Simulation summary

tetragonal Mo$_{6}$Ta (I4/mmm, #139) by WC → density of states N(E) averaged over approximately E$_{F}$ ± 0.2 eV 0.498 states/eV per atom
Ca5In4Al (P4/mmm), on the lattice of Ca5Mg4Al by GGA-PBEsol → density of states N(E) averaged over approximately E$_{F}$ ± 0.2 eV 0.472 states/eV per atom, polycrystalline shear modulus in the Voigt-Reuss-Hill approximation 18.64 GPa, polycrystalline Young's modulus (Hill) 45.57 GPa, elastic modulus C$_{11}$ 38.06 GPa, elastic modulus C$_{12}$ 22.72 GPa, elastic modulus C$_{13}$ 21.60 GPa
monoclinic Sn$_{3}$AgNi$_{3}$ (Cm, #8), in the Ni$_{3}$CuSn$_{3}$ lattice by r2SCAN+rVV10 → density of states N(E) averaged over approximately E$_{F}$ ± 0.2 eV 0.486 states/eV per atom
cubic In$_{2}$Sr$_{6}$O (Fm-3m, #225) by HSE12s → density of states N(E) averaged over approximately E$_{F}$ ± 0.2 eV 1.046 states/eV per atom, elastic modulus C$_{11}$ 24.08 GPa, elastic modulus C$_{12}$ 29.24 GPa, elastic modulus C$_{44}$ 23.65 GPa
Co2Cu5Al (R-3m), +0.75% uniaxial strain along [0001] by r²SCAN → density of states N(E) averaged over approximately E$_{F}$ ± 0.2 eV 0.454 states/eV per atom, spin polarization around the Fermi energy -36.83 %, highest spin magnetic moment among all atomic sites 1.936 Bohr magnetons
rutile-type TaO$_{2}$, under uniaxial strain of +2.25% in the [100] direction by v2-sregTM → density of states N(E) averaged over approximately E$_{F}$ ± 0.2 eV 0.373 states/eV per atom
hexagonal AlPd$_{2}$Y (P6$_{3}$/mmc, #194), -1% biaxial strain parallel to (0001) by r2SCAN+D3(BJ) → density of states N(E) averaged over approximately E$_{F}$ ± 0.2 eV 0.538 states/eV per atom, E$_{strained}$ − E$_{unstrained}$ 2.371 meV/atom, average of the two in-plane principal stresses (tension taken as positive) -1.971 GPa
tetragonal Mn$_{4}$Ta$_{2}$GeSi (P4/mmm, #123) by GGA-PBEsol → density of states N(E) averaged over approximately E$_{F}$ ± 0.2 eV 0.967 states/eV per atom, highest spin magnetic moment among all atomic sites 0.183 Bohr magnetons